DFT results

## Ba₂ScSnO₆ in Fm-3m, neutral interstitial H, 30-atom simulation cell
DFT-HSE06 results
D(E) averaged from about 0.4 eV below to about 0.4 eV above EF: 0.485 states/eV per atom

## CsLaIn₂Br₆ in R3, neutral vacant In site (site 1 of 2), 30-atom simulation cell
DFT (LDA) results
calculated max. energy gap near EF: 2.643 eV
calculated E_gap (HOMO-LUMO): 0.000 eV

## awaruite (Ni₃Fe), Pd replacing Fe, site fraction 1/8
OFR2 results
D(E) averaged from about 0.4 eV below to about 0.4 eV above EF: 0.833 states/eV per atom
spin polarisation near the Fermi level: -58.60 %
total magnetic moment per cell: 36.44 Bohr magnetons
maximum local spin moment: 2.981 Bohr magnetons

## Ta₅W₄Zn (101) in P4/mmm, 6.3 Å thick
r²SCAN+SOC results
remark: doubtful: it includes the strain energy of another functional's geometry
specific surface energy: 3.5 J/m²

## epsilon-FeSi-type NiSi, vanadium replacing Si, site fraction 1/16
DFT-PBEsol results
D(E) averaged from about 0.4 eV below to about 0.4 eV above EF: 0.470 states/eV per atom

## Rb₃AlF₆ in I4/m, neutral vacant Rb site (8-fold site), 30-atom simulation cell
DFT-r2SCAN results
total magnetic moment per cell: 1.002 Bohr magnetons
maximum local spin moment: 0.093 Bohr magnetons

## Ti2InN in P63/mmc
PET-OMat-S (machine-learned potential) results
mean atomic volume: 15 Å³ per atom

## MnCoGe (11-20) in P6₃/mmc, 4.0 Å thick
DFT-PBEsol results
vacuum work function: 4.7 eV

## Sc₅PS₄ (010) in Immm, 10.3 Å thick
optB88-vdW results
D(E) averaged from about 0.2 eV below to about 0.2 eV above EF: 0.631 states/eV per atom

## Sn2PtS4Se2, neutral Se vacancy (next to 1 Pt and 2 Sn) in a sheet, 27-atom cell
DFT (LDA) results
remark: doubtful
electron affinity: 5.1 eV

## CsH (10-10) in P6₃/mmc, 11.2 Å thick
DFT-r2SCAN results
VBM depth below vacuum: 2.3 eV

## YAgS₂ (100) in C2, 6.6 Å thick
DFT (LDA) results
VBM depth below vacuum: 5.9 eV

## SrPd₂InSi (100) in P4/nmm, 6.5 Å thick
DFT-PBEsol results
specific surface energy: 1.0 J/m²

## NiF3, (11-20) film, about 10 Å thick, with H for the outermost F
DFT-PBEsol results
vacuum work function: 6.0 eV

## CaMgScIn in F-43m, Y replacing Sc, site fraction 1/8
DFT-r2SCAN results
substitution energy E_sub: -0.2 eV

## GaN, (110) film, ca. 8 Å thick, outermost gallium exchanged for aluminum
DFT-PBEsol results
calculated electronic band gap: 0.0 eV

## WPd₄Au (110) in Pmmm, 9.1 Å thick
DFT-r2SCAN results
specific surface energy: 1.6 J/m²

## AlInSe₅ in Cc
HSE06+D3 results
mean atomic volume: 27 Å³ per atom

## YSc₂N₃ (100) in Cmcm, 5.7 Å thick
DFT-r2SCAN results
VBM depth below vacuum: 3.7 eV

## CsKNa₂Te₂ in P-3m1
DFT-HSE06 results
a-axis lattice constant: 5.389 Å
unit-cell parameter c: 9.032 Å
density ρ: 3.459 g/cm3
⟨dNN⟩: 3.345 Å
smallest interatomic separation: 3.144 Å

## Ta₂NbRu in Fm-3m
r²SCAN+SOC results
heat of formation: -0.3 eV atom⁻¹

## Ti₂V₅W₅ in P3m1
DFT-r2SCAN results
a-axis lattice constant: 4.365 Å
unit-cell parameter c: 10.79 Å

## SrPdAg4 in F-43m, neutral Ag vacancy, 24-atom cell
SCAN+rVV10 results
D(E) averaged from about 0.4 eV below to about 0.4 eV above EF: 0.295 states/eV per atom

## ZrV₂Te₆, Bi replacing Te (next to 2 V and 1 Zr) in a sheet, site fraction 1/18
r²SCAN+D3(BJ)-ATM results
D(E) averaged from about 0.4 eV below to about 0.4 eV above EF: 0.446 states/eV per atom
spin polarisation near the Fermi level: 44.10 %
maximum local spin moment: 1.986 Bohr magnetons

## Al₄C₂SSe in I-4, Sb replacing Se, site fraction 1/8
r²SCAN+rVV10 results
total magnetic moment per cell: 1 Bohr magnetons
maximum local spin moment: 0.247 Bohr magnetons

## VTaO4 in I41md, neutral Ta vacancy, 36-atom cell, from the pure elements
DFT-r2SCAN results
E_form: 7.1 eV

## EuHBr in P4/nmm, (100) surface, 10.1 Å film
HISS results
magnetic moment per atom: 2.3 Bohr magnetons per atom

## Ba₅Ga₅Si in P-6m2, neutral vacant Ga site (4-fold site), 33-site supercell, all Δμ = 0 relative to the elemental phases
DFT-HSE06 results
remark: doubtful: it includes the strain energy of another functional's geometry
E_form: 1.6 eV

## Hf₆ZrTi₂ (10-10) in P6/mmm, 4.2 Å thick
DFT-HSE06 results
remark: doubtful: it includes the strain energy of another functional's geometry
specific surface energy: 2.1 J/m²

## KAgHfF₆ in P312, neutral interstitial He, 27-atom simulation cell
DFT-r2SCAN results
calculated max. energy gap near EF: 3.805 eV
calculated E_gap (HOMO-LUMO): 3.805 eV

## In₄Nb₂VPO₁₆ in Imm2
DFT-HSE06 results
calculated electronic band gap: 4.5 eV

## RbMnO₂ in P-1, neutral vacant O site (site 6 of 6), 24-atom simulation cell
DFT-HSE06 results
remark: not the ground state; doubtful: the run may have ended in a false, metastable or unconverged electronic or spin state
calculated max. energy gap near EF: 1.513 eV
calculated E_gap (HOMO-LUMO): 1.513 eV